Computed values

crystal  symmetry  system  functional  a-axis length [angstrom]  unit-cell edge length c [angstrom]  ρ_calc [g/cm^3]  mean nearest-neighbour (NN) spacing [angstrom]  mean bond length between the Sr site and its 8 nearest neighbours [angstrom]
SrCaW2O8  I-4  P = 15 GPa  r2SCAN meta-GGA  5.142  10.93  7.166  1.878  2.420